Simulation summary

| Formula | Case | Theory | Remark | Proportion of sites with equilibrium charge state -1 [%] |
|---|---|---|---|---|
| H_i in a melt-quenched a-InGaZnO₄ model, dT/dt = -270 K/ps during the quench | 32 sampled electron trap sites, EF at the CBM | DD-PBE0 | a learned potential made the glass | 22 |